DFT results

r2SCAN meta-GGA run on SrCuScTe2S in Cmcm finished: me* along a = 0.32 m_0, electron effective mass along b = 0.65 m_0, electron m* (∥ c) = 0.92 m_0
r2SCAN meta-GGA run on orthorhombic Mn(N2H4)(SO4) in Pccn finished: me* along a = 24 m_0, electron m* (∥ c) = 37 m_0, electron effective mass along b = 40 m_0
r2SCAN meta-GGA run on orthorhombic SrLaO2Br in Cmcm finished: electron m* (∥ c) = 0.38 m_0, me* along a = 0.39 m_0, electron effective mass along b = 1.8 m_0
r2SCAN+U run on TlMnIn2O6 in P1 finished: effective electron mass at 8° to the [111] direction = 0.24 m_0, effective electron mass m*e (⊥ to that direction) = 0.26 m_0